Simulation summary

* surface reaction CH3CH2I* → CH3CHI* + H* on the (111) face of rhodium at an initial methylcyclopentadienyl (MeCp) coverage of 1.9 nm⁻², surface cell area 1.57 nm²: RPBE//rev-vdW-DF2 (remark: any barrier to entering the layer is left out; only an estimate, as no saddle converged; further bonds break past the saddle; the top lies below the separated reactants or products) transition-state level on the energy profile, with the gas-phase reactant as zero 0.87 eV
* reaction Mo(CH2CHCH2)Cp(CO)2* → MoCp(CO)2* + CH2CHCH2* on Mo(321) precovered with 1.8 CH2CHCH2 per nm², surface cell area 1.67 nm²: optB88-vdW//rev-vdW-DF2 (remark: the same calculation in rev-vdW-DF2 missed its lab check on clean surfaces' barriers; the barrier may be far too high, as the path may not begin at the reactant's lowest pose; the layer rearranges into a higher form than its reference, and a lower one may exist; the search may have missed a lower arrangement of the layer; the saddle is mainly another motion than the bond's breaking) transition-state level on the energy profile, with the gas-phase reactant as zero -3.68 eV